Computed values

bare RuAl(110), ordered monolayer of the carboxylic acid C19H38O2 (R-COOH → RCOO* + ½ H2, R = octadecyl), 3.99 molecules per nm², 1 per cell
functional: rev-vdW-DF2
remark: not checked against measurements; r2SCAN+rVV10's magnetism here may be an artefact
reaction energy per molecule relative to the uncoated surface and gas-phase molecules (negative = favorable): -2.82 eV
grafting energy per unit area from the vapour onto the ungrafted surface (negative = favourable): -11.3 eV/nm²
work function of the bare surface: 4.95 eV

bare rutile TiO2(110), ordered monolayer of the alcohol C4H10O (R-OH → RO* + H*, R = butyl, H* on a surface anion), Γ = 5.23 molecules nm⁻², 2/cell
functional: r²SCAN+rVV10 on rev-vdW-DF2 geometries
remark: not checked against measurements; sensitive to the slab's thickness; not every molecule is bonded to the surface; protons moved, so the layer isn't quite the equation's product
reaction energy per molecule relative to the uncoated surface and gas-phase molecules (negative = favorable): -1.25 eV

clean Ta(110), ordered monolayer of the phosphonic acid C4H11O3P (R-PO(OH)2 → RPO3* + H2, R = butyl), Γ = 4.35 molecules nm⁻², 1/cell
functional: r²SCAN+rVV10 on rev-vdW-DF2 geometries
remark: not checked against measurements
reaction energy per molecule relative to the uncoated surface and gas-phase molecules (negative = favorable): -4.40 eV
work function of the bare surface: 5.01 eV

bare Ni(111), ordered monolayer of the phosphonic acid C7H9O3P (R-PO(OH)2 → RPO3H* + ½ H2, R = benzyl), 4.81 molecules per nm², 2 per cell
functional: rev-vdW-DF2
remark: not checked against measurements
reaction energy per molecule relative to the uncoated surface and gas-phase molecules (negative = favorable): -1.74 eV
grafting energy per unit area from the vapour onto the ungrafted surface (negative = favourable): -8.3 eV/nm²
work function of the bare surface: 5.37 eV

hydroxyl-terminated α-Al2O3(0001) (bridging OH, 15.3 nm⁻²), ordered monolayer of the aminosilane C10H12F5NSi (O-H* + R-SiMe2(NMe2) → O-SiMe2R* + HNMe2, R = pentafluorophenyl), Γ = 2.56 molecules nm⁻², 2/cell
functional: r²SCAN+rVV10 on rev-vdW-DF2 geometries
remark: not checked against measurements
reaction energy per molecule relative to the uncoated surface and gas-phase molecules (negative = favorable): -0.34 eV

bare Ag(111), ordered monolayer of the carboxylic acid C12H24O2 (R-COOH → RCOO* + ½ H2, R = undecyl), 4.63 molecules per nm², 1 per cell
functional: r²SCAN+rVV10 on rev-vdW-DF2 geometries
remark: not checked against measurements
reaction energy per molecule relative to the uncoated surface and gas-phase molecules (negative = favorable): -1.29 eV
work function of the bare surface: 4.53 eV

bare tetragonal SrTiO3(001), SrO-ended, ordered monolayer of the amine C8H19N (R-NH2 → RNH2*, R = octyl), Γ = 4.95 molecules nm⁻², 3/cell
functional: BEEF-vdW on rev-vdW-DF2 geometries
remark: not checked against measurements
reaction energy per molecule relative to the uncoated surface and gas-phase molecules (negative = favorable): -1.02 eV

bare Rh(111), ordered monolayer of the phosphonic acid C6H7O3P (R-PO(OH)2 → RPO3H* + ½ H2, R = phenyl), 4.02 molecules per nm², 2 per cell
functional: optB88-vdW on rev-vdW-DF2 geometries
remark: not checked against measurements
reaction energy per molecule relative to the uncoated surface and gas-phase molecules (negative = favorable): -2.12 eV

uncoated GaN(10-10) substrate, ordered monolayer of the sulfonic acid C12H26O3S (R-SO3H → RSO3* + H*, R = dodecyl, H* on a surface anion), Γ = 3.04 molecules nm⁻², 1/cell
functional: r²SCAN+rVV10 on rev-vdW-DF2 geometries
remark: not checked against measurements
reaction energy per molecule relative to the uncoated surface and gas-phase molecules (negative = favorable): -5.02 eV

clean Al(111), ordered monolayer of the carboxylic acid C12H24O2 (R-COOH → RCOO* + ½ H2, R = undecyl), Γ = 4.15 molecules nm⁻², 2/cell
functional: rev-vdW-DF2
remark: not checked against measurements; a thicker slab binds a little more weakly
reaction energy per molecule relative to the uncoated surface and gas-phase molecules (negative = favorable): -2.62 eV
grafting energy per unit area from the vapour onto the ungrafted surface (negative = favourable): -10.9 eV/nm²

unpassivated tetragonal W2N(001) slab with the β-Mo2N structure, ordered monolayer of the amine C18H39N (R-NH2 → RNH2*, R = octadecyl), Γ = 5.46 molecules nm⁻², 1/cell
functional: optB88-vdW on rev-vdW-DF2 geometries
remark: not checked against measurements; the uncoated surface has a lower, rebuilt form
reaction energy per molecule relative to the uncoated surface and gas-phase molecules (negative = favorable): -3.30 eV

bare W(110), ordered monolayer of the carboxylic acid C13H23F3O2 (R-COOH → RCOO* + ½ H2, R = 12,12,12-trifluorododecyl), 3.54 molecules per nm², 1 per cell
functional: optB88-vdW on rev-vdW-DF2 geometries
remark: not checked against measurements; a carboxylate has bent over, and binds through its carbon too
reaction energy per molecule relative to the uncoated surface and gas-phase molecules (negative = favorable): -3.71 eV

4H-SiC(0001):OH, with a 1:1 ratio of OH to top-layer Si atoms, ordered monolayer of the silanetriol C11H26O3Si (O-H* + R-Si(OH)3 → O-Si(OH)2R* + H2O, R = undecyl), Γ = 3.49 molecules nm⁻², 2/cell
functional: r²SCAN+rVV10 on rev-vdW-DF2 geometries
remark: not checked against measurements; on the hexagonally stacked one of this polytype's two terraces; the silanes aren't cross-linked
reaction energy per molecule relative to the uncoated surface and gas-phase molecules (negative = favorable): -1.29 eV

bare rutile SnO2(110), ordered monolayer of the amine C4H11N (R-NH2 → RNH2*, R = butyl), Γ = 4.66 molecules nm⁻², 2/cell
functional: BEEF-vdW on rev-vdW-DF2 geometries
remark: not checked against measurements; sensitive to the slab's thickness; not every molecule is bonded to the surface
reaction energy per molecule relative to the uncoated surface and gas-phase molecules (negative = favorable): -1.28 eV

bare TiN(100), ordered monolayer of the phosphonic acid C11H26NO3P (R-PO(OH)2 → RPO3H* + ½ H2, R = 11-aminoundecyl), 4.48 molecules per nm², 2 per cell
functional: r²SCAN+rVV10 on rev-vdW-DF2 geometries
remark: not checked against measurements
reaction energy per molecule relative to the uncoated surface and gas-phase molecules (negative = favorable): -4.42 eV
work function of the bare surface: 2.78 eV

β-Si3N4(0001) surface with 6.0 OH/nm² and 6.0 NH/nm², ordered monolayer of the silanetriol C11H24O3Si (O-H* + R-Si(OH)3 → O-Si(OH)2R* + H2O, R = undec-10-enyl), Γ = 2 molecules nm⁻², 1/cell
functional: BEEF-vdW on rev-vdW-DF2 geometries
remark: not checked against measurements; the silanes aren't cross-linked; the uncoated surface has a lower, rebuilt form
reaction energy per molecule relative to the uncoated surface and gas-phase molecules (negative = favorable): -1.28 eV

clean Ir(111), ordered monolayer of the carboxylic acid C8H8O2 (R-COOH → RCOO* + ½ H2, R = benzyl), Γ = 3.93 molecules nm⁻², 2/cell
functional: BEEF-vdW on rev-vdW-DF2 geometries
remark: not checked against measurements; a thicker slab probably binds a little more strongly
reaction energy per molecule relative to the uncoated surface and gas-phase molecules (negative = favorable): -0.78 eV

bare Cu(100), ordered monolayer of the thiol C11H25NS (R-SH → RS* + ½ H2, R = 11-aminoundecyl), 4.51 molecules per nm², 2 per cell
functional: BEEF-vdW on rev-vdW-DF2 geometries
remark: not checked against measurements; without the metal adatoms that real thiolates bind
reaction energy per molecule relative to the uncoated surface and gas-phase molecules (negative = favorable): -1.85 eV

bare hexagonal La2O3(0001), ordered monolayer of the thiol C8H18S (R-SH → RS* + H*, R = octyl, H* on a surface anion), Γ = 4.99 molecules nm⁻², 2/cell
functional: rev-vdW-DF2
remark: not checked against measurements; includes a rearrangement of the surface
reaction energy per molecule relative to the uncoated surface and gas-phase molecules (negative = favorable): -1.41 eV
grafting energy per unit area from the vapour onto the ungrafted surface (negative = favourable): -7.0 eV/nm²

clean Ru(0001), ordered monolayer of the sulfonic acid C6H6O3S (R-SO3H → RSO3* + ½ H2, R = phenyl), Γ = 4.54 molecules nm⁻², 2/cell
functional: BEEF-vdW on rev-vdW-DF2 geometries
remark: not checked against measurements
reaction energy per molecule relative to the uncoated surface and gas-phase molecules (negative = favorable): -1.53 eV
work function of the bare surface: 5.23 eV

clean Co(0001), ordered monolayer of the alcohol C12H26O (R-OH → RO* + ½ H2, R = dodecyl), Γ = 4.76 molecules nm⁻², 1/cell
functional: optB88-vdW on rev-vdW-DF2 geometries
remark: not checked against measurements
reaction energy per molecule relative to the uncoated surface and gas-phase molecules (negative = favorable): -2.18 eV

uncoated RuO2(110) substrate, ordered monolayer of the amine C12H27N (R-NH2 → RNH2*, R = dodecyl), Γ = 2.55 molecules nm⁻², 1/cell
functional: optB88-vdW on rev-vdW-DF2 geometries
remark: not checked against measurements; r2SCAN+rVV10's magnetism here may be an artefact; without spin, though the layer may be magnetic
reaction energy per molecule relative to the uncoated surface and gas-phase molecules (negative = favorable): -3.49 eV

Si(111), with one OH on each top Si atom, ordered monolayer of the aminosilane C8H21NSi (O-H* + R-SiMe2(NMe2) → O-SiMe2R* + HNMe2, R = butyl), 2.61 molecules per nm², 1 per cell
functional: BEEF-vdW on rev-vdW-DF2 geometries
remark: not checked against measurements
reaction energy per molecule relative to the uncoated surface and gas-phase molecules (negative = favorable): -0.91 eV

uncoated NiAl(110) substrate, ordered monolayer of the amine C4H11N (R-NH2 → RNH2*, R = butyl), Γ = 4.33 molecules nm⁻², 1/cell
functional: rev-vdW-DF2
remark: not checked against measurements
reaction energy per molecule relative to the uncoated surface and gas-phase molecules (negative = favorable): -1.04 eV
grafting energy per unit area from the vapour onto the ungrafted surface (negative = favourable): -4.5 eV/nm²
work function of the bare surface: 4.96 eV